First-principles data

crystal; space group; method; atomic volume [Å3/atom]
CoFeSi; P-3m1; CHGNet 0.3.0 (machine-learned potential); 10.9